DFT results

| Compound | Space group | Case | Theory | Remark | IP [eV] |
|---|---|---|---|---|---|
| CsKS | F-43m | (110) surface, 5.5 Å film | RPBE | - | 2.31 |
| rhombohedral InGa4Sb5 | R3m | (11-20) facet, 4.4-Å-thick slab | PBEsol | - | 4.84 |
| rhombohedral Rb2O | R-3m | (10-11) facet, 18.2-Å-thick slab | r2SCAN | - | 1.61 |
| W4SeS7 | - | sheet | HSE06@PBE | doubtful | 5.95 |